Mg2CoZn3 (R-3m), +3.6% shear strain between [11-20] and [1-100] by HSE06 -> calculated bandgap energy 0.00 eV
Mg₂PdO₄ (Cmmm) by HSE06 -> calculated bandgap energy 3.51 eV
ScAgNiGa (F4̄3m) by PBEsol -> calculated bandgap energy 0.00 eV
Ta₂Ir₅Mn (Amm2) by PBEsol -> calculated bandgap energy 0.00 eV
LuGa₂Al₄P₇ (Imm2), at 2 GPa by MN15 -> calculated bandgap energy 3.12 eV
Na₂H₄InO₄Cl (P4/nmm) by DD-RSH-CAM -> calculated bandgap energy 7.67 eV
Ba₂PtCu (R3m), (0001) in-plane biaxial strain of -2.25%, no out-of-plane cell relaxation by HISS -> calculated bandgap energy 0.00 eV
VNi2Te6 (C2/m), at 1.5 GPa by HSE12s -> calculated bandgap energy 0.00 eV
ZrNiSi₃ (Cmmm) by MS0 -> calculated bandgap energy 0.00 eV
Zn₃SSe₂ (P3m1) by GW (G₀W₀@r2SCAN) -> calculated bandgap energy 2.66 eV
YInCO (P6₃mc) by OFR2 -> calculated bandgap energy 1.15 eV
ZnAl₂Te₄ (P4̄2m) by WC -> calculated bandgap energy 1.53 eV